α-cristobalite SiO₂(101) with a single-silanol density of 4.9 nm⁻², band of the antisymmetric Si-Cl stretch of Cl bonded to Si (mixed with the skeletal bend at Si bonded to three Cl and O; 3 modes per cell) at the reacting site after the step Hf-O-H* + SiCl4 → Hf-O-SiCl3* + HCl (earlier: HfCl4 binds at O-H and loses Cl as HCl, then H2O replaces the grafted group's Cl with OH, releasing HCl (three times)), 1.6 nm² supercell; DFT-PBEsol (remark: not checked against measurements; another conformer than in r2SCAN+rVV10; a dipole slope is far from the other methods'; the product may have lower forms); infrared band strength per cell for out-of-plane polarisation 110 km/mol